Q: What does r2SCAN give for orthorhombic KBeP₃O₉ in P2₁2₁2₁, #19?
A: The rms vibrational amplitude of P in the a direction at 298 K is 0.081 Å, the u_rms(P) along b at 298 K is 0.087 Å, the root mean square atomic displacement (P, ∥ c, 298 K) is 0.092 Å, the rms vibrational amplitude of O in the a direction at 298 K is 0.114 Å, the u_rms(O) along b at 298 K is 0.113 Å and the root mean square atomic displacement (O, ∥ c, 298 K) is 0.121 Å.

Q: What does r²SCAN+U give for monoclinic HfV₂F₈ in C2/m, #12?
A: The rms vibrational amplitude of Hf in the a direction at 298 K is 0.088 Å, the u_rms(Hf) along b at 298 K is 0.075 Å, the root mean square atomic displacement (Hf, ∥ c, 298 K) is 0.098 Å, the rms vibrational amplitude of V in the a direction at 298 K is 0.089 Å, the u_rms(V) along b at 298 K is 0.086 Å and the root mean square atomic displacement (V, ∥ c, 298 K) is 0.079 Å.

Task: estimate the r2SCAN result for orthorhombic SrY₂S₄ in Pnma, #62.
Answer: rms vibrational amplitude of Sr in the a direction at 298 K 0.111 Å, u_rms(Sr) along b at 298 K 0.090 Å, root mean square atomic displacement (Sr, ∥ c, 298 K) 0.101 Å, rms vibrational amplitude of Y in the a direction at 298 K 0.092 Å, u_rms(Y) along b at 298 K 0.080 Å and root mean square atomic displacement (Y, ∥ c, 298 K) 0.085 Å

Task: estimate the r2SCAN result for trigonal Th₂PON in P3m1, #156.
Answer: root mean square atomic displacement (Th, ∥ c, 298 K) 0.059 Å, square root of the mean-square displacement (MSD) of Th along an axis normal to c at 298 K 0.059 Å, root mean square atomic displacement (P, ∥ c, 298 K) 0.069 Å, square root of the mean-square displacement (MSD) of P along an axis normal to c at 298 K 0.074 Å, root mean square atomic displacement (O, ∥ c, 298 K) 0.076 Å and square root of the mean-square displacement (MSD) of O along an axis normal to c at 298 K 0.079 Å

Task: estimate the r2SCAN result for orthorhombic Ga₂Al₂Sb₂O₉ in Pbam, #55.
Answer: rms vibrational amplitude of Sb in the a direction at 298 K 0.066 Å, u_rms(Sb) along b at 298 K 0.066 Å, root mean square atomic displacement (Sb, ∥ c, 298 K) 0.072 Å, rms vibrational amplitude of O in the a direction at 298 K 0.087 Å, u_rms(O) along b at 298 K 0.084 Å and root mean square atomic displacement (O, ∥ c, 298 K) 0.094 Å

Q: What does r2SCAN give for orthorhombic BaMg₂S₃ in Immm, #71?
A: The rms vibrational amplitude of S in the a direction at 298 K is 0.105 Å, the u_rms(S) along b at 298 K is 0.092 Å and the root mean square atomic displacement (S, ∥ c, 298 K) is 0.094 Å.

Q: What does r2SCAN give for monoclinic GdY₁₅O₂₄ in C2, #5?
A: The rms vibrational amplitude of Gd in the a direction at 298 K is 0.064 Å, the u_rms(Gd) along b at 298 K is 0.062 Å, the root mean square atomic displacement (Gd, ∥ c, 298 K) is 0.062 Å, the rms vibrational amplitude of Y in the a direction at 298 K is 0.063 Å, the u_rms(Y) along b at 298 K is 0.063 Å and the root mean square atomic displacement (Y, ∥ c, 298 K) is 0.063 Å.

Task: estimate the r²SCAN+rVV10 result for tetragonal BaSrTe₂ in P4/mmm, #123.
Answer: root mean square atomic displacement (Ba, ∥ c, 298 K) 0.109 Å, square root of the mean-square displacement (MSD) of Ba along an axis normal to c at 298 K 0.107 Å, root mean square atomic displacement (Sr, ∥ c, 298 K) 0.118 Å, square root of the mean-square displacement (MSD) of Sr along an axis normal to c at 298 K 0.119 Å, root mean square atomic displacement (Te, ∥ c, 298 K) 0.113 Å and square root of the mean-square displacement (MSD) of Te along an axis normal to c at 298 K 0.112 Å

Task: estimate the r2SCAN result for rhombohedral LaSb₅O₁₂ in R3̄m, #166.
Answer: root mean square atomic displacement (La, ∥ c, 298 K) 0.066 Å, square root of the mean-square displacement (MSD) of La along an axis normal to c at 298 K 0.079 Å, root mean square atomic displacement (Sb, ∥ c, 298 K) 0.063 Å, square root of the mean-square displacement (MSD) of Sb along an axis normal to c at 298 K 0.066 Å, root mean square atomic displacement (O, ∥ c, 298 K) 0.086 Å and square root of the mean-square displacement (MSD) of O along an axis normal to c at 298 K 0.089 Å

Q: What does r2SCAN give for trigonal LaZrSbO₆ in P312, #149?
A: The root mean square atomic displacement (La, ∥ c, 298 K) is 0.069 Å, the square root of the mean-square displacement (MSD) of La along an axis normal to c at 298 K is 0.088 Å, the root mean square atomic displacement (Zr, ∥ c, 298 K) is 0.088 Å, the square root of the mean-square displacement (MSD) of Zr along an axis normal to c at 298 K is 0.064 Å, the root mean square atomic displacement (Sb, ∥ c, 298 K) is 0.074 Å and the square root of the mean-square displacement (MSD) of Sb along an axis normal to c at 298 K is 0.060 Å.

Task: estimate the r²SCAN+U result for orthorhombic Ni₂PdO₄ in Cmmm, #65.
Answer: rms vibrational amplitude of O in the a direction at 298 K 0.074 Å, u_rms(O) along b at 298 K 0.071 Å and root mean square atomic displacement (O, ∥ c, 298 K) 0.069 Å

Q: What does r2SCAN give for orthorhombic AgMnSnSe₄ in Imma, #74?
A: The rms vibrational amplitude of Sn in the a direction at 298 K is 0.129 Å, the u_rms(Sn) along b at 298 K is 0.111 Å, the root mean square atomic displacement (Sn, ∥ c, 298 K) is 0.113 Å, the rms vibrational amplitude of Se in the a direction at 298 K is 0.118 Å, the u_rms(Se) along b at 298 K is 0.113 Å and the root mean square atomic displacement (Se, ∥ c, 298 K) is 0.114 Å.

Task: estimate the r2SCAN result for monoclinic NiPd₃Si₄ in P2₁/m, #11.
Answer: rms vibrational amplitude of Ni in the a direction at 298 K 0.072 Å, u_rms(Ni) along b at 298 K 0.084 Å, root mean square atomic displacement (Ni, ∥ c, 298 K) 0.071 Å, rms vibrational amplitude of Pd in the a direction at 298 K 0.066 Å, u_rms(Pd) along b at 298 K 0.084 Å and root mean square atomic displacement (Pd, ∥ c, 298 K) 0.069 Å

Task: estimate the r²SCAN+U result for α-manganese(II,III) oxide.
Answer: root mean square atomic displacement (Mn, ∥ c, 298 K) 0.080 Å, square root of the mean-square displacement (MSD) of Mn along an axis normal to c at 298 K 0.070 Å, root mean square atomic displacement (O, ∥ c, 298 K) 0.089 Å and square root of the mean-square displacement (MSD) of O along an axis normal to c at 298 K 0.074 Å

Task: estimate the r²SCAN+rVV10 result for Ca5MnSe6 in C2/m.
Answer: rms vibrational amplitude of Se in the a direction at 298 K 0.092 Å, u_rms(Se) along b at 298 K 0.091 Å and root mean square atomic displacement (Se, ∥ c, 298 K) 0.092 Å

Q: What does r2SCAN give for trigonal Hf₆N in P3̄1m, #162?
A: The root mean square atomic displacement (Hf, ∥ c, 298 K) is 0.064 Å, the square root of the mean-square displacement (MSD) of Hf along an axis normal to c at 298 K is 0.064 Å, the root mean square atomic displacement (N, ∥ c, 298 K) is 0.066 Å and the square root of the mean-square displacement (MSD) of N along an axis normal to c at 298 K is 0.069 Å.